First-principles data

With GAM, we obtain for Nb2AuC (space group No. 166) a min. optical phonon freq. at Γ (imag. as negative) of 75.85 1/cm.

With HISS, we obtain for Cd6HfO8 (space group Fm-3m) a min. optical phonon freq. at Γ (imag. as negative) of 55.26 1/cm.

Calculations on KAgC2 (space group No. 123) with r2SCAN yield a min. optical phonon freq. at Γ (imag. as negative) of 64.02 1/cm, a one-third of the trace of the high-frequency dielectric tensor of 3.302, an orientationally averaged refractive index in the long-wavelength limit of 1.817 and a birefringence (n_e − n_o) of 0.474.

With HSE06, we obtain for Pt3Au2Cu (space group P-3m1) (-1.5% uniaxial strain along [1-100]) a min. optical phonon freq. at Γ (imag. as negative) of 28.79 1/cm.

Calculations on Cd5Sn3Se8 (space group No. 166) (+1.5% biaxial strain in the (0001) plane) with PET-OMat-S (machine-learned potential) yield a min. optical phonon freq. at Γ (imag. as negative) of -36.18 1/cm.

Calculations on Pb2Mg2S3Se (space group No. 166) (on the lattice of Pb2Cd2S3Se) with PET-OMAD-S (machine-learned potential) yield a min. optical phonon freq. at Γ (imag. as negative) of 43.52 1/cm.

With WC, we obtain for KNa3Pt2H4 (space group No. 115) a min. optical phonon freq. at Γ (imag. as negative) of 55.63 1/cm.

With PET-OMAD-S (machine-learned potential), we obtain for MoPt (space group Pmma) (+1.2% shear strain between [010] and [001]) a min. optical phonon freq. at Γ (imag. as negative) of 94.79 1/cm.

Calculations on Y2ZrP3 (space group No. 139) (+0.5% biaxial strain in the (001) plane) with HSE06 yield a min. optical phonon freq. at Γ (imag. as negative) of 106.4 1/cm.

Calculations on KMg4SbBi2 (space group P4/mmm) (+1.6% uniaxial strain along [001]) with PBEsol+D3(BJ) yield a min. optical phonon freq. at Γ (imag. as negative) of 44.17 1/cm.

With PET-OMat-S (machine-learned potential), we obtain for TiMoPtAl5 (space group No. 25) a min. optical phonon freq. at Γ (imag. as negative) of 88.80 1/cm.

Calculations on Cr2CSn (space group No. 194) with HSE06 (remark: doubtful) yield a min. optical phonon freq. at Γ (imag. as negative) of 66.93 1/cm.

With PET-OMat-S+D3(BJ) (machine-learned potential), we obtain for BiInSb2S6 (space group No. 8) a min. optical phonon freq. at Γ (imag. as negative) of 49.34 1/cm.

With r2SCAN, we obtain for Rb2TlKH4 (space group Cmmm) a min. optical phonon freq. at Γ (imag. as negative) of -233.5 1/cm.

With PBEsol, we obtain for CaHfTiPt2 (space group I-4m2) a min. optical phonon freq. at Γ (imag. as negative) of 98.38 1/cm, a basal-plane ρ_e-ph at room temperature of 25.41 μΩ-cm, a c-axis electron-phonon resistivity at room temperature of 23.18 μΩ-cm, an electron-phonon coupling constant λ of 0.202 and an electron MFP at room temperature of 11.04 nm.

With SevenNet-l3i5 (machine-learned potential), we obtain for CuHg2BSe2S2 (space group No. 31) a min. optical phonon freq. at Γ (imag. as negative) of 21.82 1/cm.